When MnAl2O4 spinel (Fd-3m) is calculated with GGA-PBEsol (remark: not the ground state), the crystallographic density Dx is 4.176 g/cm3, the nearest-neighbor distance averaged over all atoms is 1.938 angstrom, the cell length a is 8.194 angstrom and the average Al-site bond length (6 nearest neighbors) is 1.928 angstrom. When it is measured, the density is 4.04 g/cm³ (spinel, X-ray density) and a = 8.242 Å (partially inverse spinel).

When SrBaPCl (P4/mmm) is calculated with GGA-PBEsol, the crystallographic density Dx is 3.995 g/cm3, the nearest-neighbor distance averaged over all atoms is 3.115 angstrom, the cell length a is 4.409 angstrom, the c-axis lattice parameter is 6.230 angstrom and the average P-site bond length (6 nearest neighbors) is 3.117 angstrom.

We ran PBE+D3(BJ) on CdGa2PbO6 (P-3m1) and found that its crystallographic density Dx is 7.268 g/cm3, its nearest-neighbor distance averaged over all atoms is 2.029 angstrom, its cell length a is 3.387 angstrom, its c-axis lattice parameter is 12.76 angstrom and its average Pb-site bond length (6 nearest neighbors) is 2.229 angstrom.

We ran GGA-PBEsol on calcium hafnium sulfide (P3m1) and found that its crystallographic density Dx is 4.894 g/cm3, its nearest-neighbor distance averaged over all atoms is 2.596 angstrom, its cell length a is 4.309 angstrom, its c-axis lattice parameter is 6.640 angstrom and its average Ca-site bond length (8 nearest neighbors) is 2.975 angstrom.

We ran GGA-PBEsol on silver monoiodide (Fm-3m) (+1.6% biaxial strain in the (001) plane) and found that its crystallographic density Dx is 7.147 g/cm3, its nearest-neighbor distance averaged over all atoms is 2.951 angstrom, its shortest I–neighbor distance in the first coordination shell is 2.951 angstrom, its maximum distance from I to its first-shell neighbors is 3.040 angstrom and its lattice strain perpendicular to the (001) planes is -1.387 %. Experiment gives unstrained AgI (iodargyrite, P63mc) a density of 5.683 g/cm³ (X-ray).

We ran r²SCAN+rVV10 on HgPbSe2 (P-6m2) and found that its crystallographic density Dx is 6.588 g/cm3, its nearest-neighbor distance averaged over all atoms is 2.702 angstrom, its cell length a is 4.295 angstrom, its c-axis lattice parameter is 17.85 angstrom and its average Hg-site bond length (3 nearest neighbors) is 2.562 angstrom.

We ran GGA-PBEsol on Hf2TaNbN4 (Pmm2) and found that its crystallographic density Dx is 13.08 g/cm3, its nearest-neighbor distance averaged over all atoms is 2.207 angstrom, its cell length a is 3.032 angstrom, its lattice parameter b is 5.463 angstrom and its c-axis lattice parameter is 5.266 angstrom.

When NbHf2VO8 (Cmm2) is calculated with DFT-LDA, the crystallographic density Dx is 7.671 g/cm3, the nearest-neighbor distance averaged over all atoms is 1.982 angstrom, the cell length a is 6.629 angstrom, the lattice parameter b is 6.661 angstrom, the c-axis lattice parameter is 6.166 angstrom and the average V-site bond length (6 nearest neighbors) is 1.978 angstrom.